Simulation summary

bare Rh(111), surface Rh atom (bonded to 9 Rh, and to W of the adsorbate; 0.1 Å above the adsorbate-free surface's top heavy atom) beside the adsorbed product of the step WCl5 → WCl4* + Cl*, coverage 1.01 per nm² | r²SCAN+rVV10 (remark: the product may have lower forms) | minimum Rh–Rh bond length 2.62 Å | max. Rh-Rh bond distance 2.79 Å | distance from surface Rh to the bonded W atom of the adsorbate 2.29 Å